Calculated properties

Compound	Symmetry	Case	Method	Remark	Net magnetic moment [μB/atom]
Cr2Rh3Pt4	C2/m	(001) surface, 7.6 Å film	r²SCAN+rVV10	not the ground state; doubtful	0.28